| crystal | space group | system | method | remark | result |
|---|---|---|---|---|---|
| WSi₂(110) surface W vacancy (C11b, Si/W-terminated) | - | ideal truncation of the bulk crystal | r²SCAN + transition-state theory with r²SCAN vibrations | this method missed its lab check on pure metals' adatoms; this ideal face wouldn't be stable in equilibrium | log₁₀(D_∥ / cm² s⁻¹) of the defect at 300 °C, parallel to [1̄10] -19.9 |
| Si adatom on the MnP-type PdSi(001) surface with Si termination | - | ideal bulk truncation, energetically most favorable termination | RPBE + transition-state theory with r²SCAN vibrations | the same calculation in r2SCAN missed its lab check on pure metals' adatoms; its lowest form is Si vacancy plus 2 × Si adatom; a lower path may exist; a lower form of the defect may exist; may depend on the cell's size; this ideal face wouldn't be stable in equilibrium; an unusually large prefactor, for which the harmonic approximation is untested | log₁₀(D_∥ / cm² s⁻¹) of the defect at 300 °C, parallel to [010] -9.1 |
| Al-Mo compound Al₈Mo₃ | C2/m, No. 12 | Mo interstitial, cell_angle_beta 101 | PBEsol + transition-state theory with r²SCAN vibrations | the same calculation in r2SCAN missed its lab check on diffusion in compounds; its lowest form is Mo on Al's site plus Al interstitial; a lower path may exist; the path runs obliquely to this direction | lg D of the migrating defect in the [001] direction (c axis), D in cm² s⁻¹, 300 °C -11.5 |